According to r2SCAN-L, Pb5Sn3 (P4/mmm) (remark: doubtful: it includes the strain energy of another functional's geometry) has a ΔH_f of 0.08 eV atom⁻¹. According to MACE-MPA-0 (machine-learned potential), Pd6PbSb (Cm) has a ΔH_f of -0.34 eV atom⁻¹. At the RPA@r2SCAN level, TaOF2 (P4/mmm) shows a ΔH_f of -2.78 eV atom⁻¹. At the PBEsol+SOC level, Na2Zn2GeSn (P-6m2) shows a ΔH_f of -0.05 eV atom⁻¹. According to PBEsol+D3(BJ), ZnHg3S2Se2 (Fmm2) (remark: doubtful: it includes the strain energy of another functional's geometry) has a ΔH_f of -0.33 eV atom⁻¹. At the MACE-MPA-0+D3(BJ) (machine-learned potential) level, As2TeO6 (Cmce) shows a ΔH_f of -1.22 eV atom⁻¹. At the GGA-PBEsol level, TaAsTe (P4/nmm) shows a ΔH_f of -0.13 eV atom⁻¹. At the HSE06 hybrid DFT level, Cs2Rb2KCuSb2 (R-3m) shows a ΔH_f of -0.40 eV atom⁻¹. At the vdW-DF3-opt2 level, K2BrI (P4/mmm) shows a ΔH_f of -1.87 eV atom⁻¹. According to r2SCAN meta-GGA, ZnV2O6 (zinc metavanadate) (Amm2) has a ΔH_f of -2.28 eV atom⁻¹. According to PET-OMat-S (machine-learned potential), Co3Ag6Sn2Bi (P3m1) has a ΔH_f of 0.22 eV atom⁻¹. At the RPA@r2SCAN level, AuInSb (I4mm) shows a ΔH_f of 0.07 eV atom⁻¹.